Li8Se3O (space group Pm-3m), in the Li8S3O lattice | RPBE (remark: doubtful) | hole effective mass (harmonic mean over directions): 0.843 m₀
HgIn (space group R-3m), biaxially strained by -1.2% in the (0001) plane | r2SCAN+SOC | density of states within about 0.2 eV of the Fermi energy: 0.401 states/eV per atom | average vF: 12.88 10⁵ m/s | mean in-plane stress (negative in compression): -0.566 GPa
Co5Cu (space group P-6m2) | SevenNet-0 (machine-learned potential) | bulk elastic modulus: 203 GPa
vanadium nitride (VN) (space group P6_3/mmc), initialized in the P63/mmc phase | PBE | enthalpy of formation: -1.1 eV atom⁻¹; vs measured: VN (Fm-3m): formation enthalpy = -217.2 kJ/mol (298 K)
K2InBiI6 (space group Fm-3m) | PET-OMAD-S (machine-learned potential) | cell volume per atom: 46 Å3/atom
Co2Ni2SiGe3 (space group Pm) | MACE-MPA-0 (machine-learned potential) (remark: without LO-TO splitting) | highest Γ-point phonon frequency: 333 cm⁻¹
ordered Si0.5Sn0.5 (space group P-3m1) | PBE | density of states within about 0.4 eV of the Fermi energy: 0.161 states/eV per atom
Bi5Sb3 (space group R3m) | PW91 (remark: without LO-TO splitting) | highest Γ-point phonon frequency: 126 cm⁻¹